orthorhombic Hf3NO (space group No. 70), (100) slab by DFT (PBEsol) -> work function Φ 3.10 eV
ilmenite-type O3SnZn (space group No. 148) by r2SCAN+rVV10 -> K_0 176 GPa
cubic perovskite BaO3Zr by DFT (PBEsol) -> magnetization M 0.00 Bohr magnetons per atom
RhPS (space group P213) by DFT (r2SCAN) -> ε_∞ (r2SCAN) 15.55
cubic O7Pb2Pt2 (space group No. 227) by DFT (r2SCAN) -> ΔH_f -0.89 eV/atom
orthorhombic B2O9Te2 (space group No. 48) by hybrid DFT (HSE06) -> ΔH_f -1.41 eV/atom
rhombohedral AlB2O6Sb (space group No. 148), (0001) slab by r2SCAN+rVV10 -> specific surface energy 0.65 J m-2
CsK4Ba (space group P-3m1) by revTPSS -> average volume per atom 78.2 Å³ per atom